Calculated properties

[r2SCAN] SnZnIr (space group F-43m): calculated density = 10.96 g/cm³, energy above the convex hull of competing phases = 69 meV/atom, E_coh = 4.18 eV atom⁻¹, density of states at the Fermi level = 0.47 per eV per atom
[BEEF-vdW] Ni3Sb2Se2 (space group P-3m1), compare: mixture: formation energy calculated with the BEEF-vdW functional = -0.218 eV atom⁻¹, σ(ΔEf) over the BEEF-vdW ensemble = 0.097 eV atom⁻¹, ensemble spread of the energy of decomposition into competing phases = 20 meV/atom, fraction of ensemble samples in which its formation from the competing phases is energetically favourable = 14 %
[r2SCAN] AgAcSi (space group I41md): average volume per atom = 25.7 Å^3/atom
[r²SCAN+rVV10] GaCu2LaSe4 (space group I-42m): total magnetic moment per atom = 0.00 μ_B/atom
[r2SCAN] Ni12SrB6 (space group R-3m): total magnetic moment per atom = 0.00 μ_B/atom
[r²SCAN+rVV10] KHTe (space group R3m): ΔHf = -0.63 eV atom⁻¹
[r2SCAN] Pd9P (space group P-62m): total magnetic moment per atom = 0.00 μ_B/atom
[HSE06+D3] LaPb2O3I (space group P4/nmm): average volume per atom = 21.2 Å^3/atom